Calculated properties

We ran PBEsol on ZnCdAl3GaO8 [P-1] and found that its CBM effective mass is 0.29 m_0.
When VIn3O4Cl4 [Fmm2] is calculated with rev-vdW-DF2+U, the CBM effective mass is 0.40 m_0.
We ran r²SCAN+D3(BJ) on Ga2AgLiS4 [#121] and found that its CBM effective mass is 0.26 m_0.
When Al2Ga2PSb3 [#42] is calculated with LDA, the CBM effective mass is 0.13 m_0.
When ZnCdNa2F6 [#225] is calculated with HLE17, the CBM effective mass is 0.56 m_0.
We ran PBEsol on WScN3 [#11] and found that its CBM effective mass is 0.44 m_0.
When MgSrS2O8 [#148] is calculated with r²SCAN+D3(BJ), the CBM effective mass is 0.49 m_0.
We ran r2SCAN on GeBiF5 [#15] (remark: doubtful) and found that its CBM effective mass is 0.64 m_0.
We ran r2SCAN on TaTi2ScO8 [#119] and found that its CBM effective mass is 1.05 m_0.
We ran PBEsol on sodium hydrogen selenide (NaHSe) [#11] and found that its CBM effective mass is 0.26 m_0.
When Al2GaScN4 [#8] is calculated with r2SCAN, the CBM effective mass is 0.30 m_0.
When Pd2CaSrO6 [#38] is calculated with LDA, the CBM effective mass is 1.07 m_0.